Simulation summary

1. TaW6Mo (space group P4/mmm): r²SCAN bulk elastic modulus 299 GPa
2. TiPd3Zn (space group C2/c): r²SCAN bulk elastic modulus 172 GPa
3. AgInSeS (space group Cc): r2SCAN+rVV10 bulk elastic modulus 52 GPa
4. C10H12CuN4O4 (space group P21/c): r2SCAN+rVV10 bulk elastic modulus 18 GPa
5. La4YN4 (space group C2/m): r²SCAN bulk elastic modulus 79 GPa
6. CaBiF6 (space group R-3): r²SCAN bulk elastic modulus 7 GPa
7. NiSnSb (space group Pmn21): r²SCAN bulk elastic modulus 90 GPa
8. Sc3RhPd2 (space group P4/mmm): r²SCAN bulk elastic modulus 130 GPa